uncovered Ru(0001) vs. GaN(0001) with fractional coverages of 0.75 for OH and 0.25 for H2O on the outermost Ga sites, initial uptake of RuO4 with no inhibitor, precursor pressure at the surface 10 Pa by transition-state theory on r²SCAN+rVV10 (no better than guessing on published processes) (remark: this method missed its lab check on sticking probabilities; first steps on ideal surfaces, not a film's selectivity; the limits are for a further step that takes 1 s or no time; the slab has a lower form; this approach missed its lab check on selectivity; uptake on GaN is rough; uptake on Ru(0001) may be too high) => lower bound on the uptake rate on Ru(0001) relative to that on GaN at 150 °C, as log10 11.2, lower bound on the uptake rate on Ru(0001) relative to that on GaN at 250 °C, as log10 10.0, lower bound on the uptake rate on Ru(0001) relative to that on GaN at 350 °C, as log10 9.1, upper limit of log10(R_Ru(0001)/R_GaN) for uptake at 150 °C 21.4, upper limit of log10(R_Ru(0001)/R_GaN) for uptake at 250 °C 20.6, upper limit of log10(R_Ru(0001)/R_GaN) for uptake at 350 °C 20.0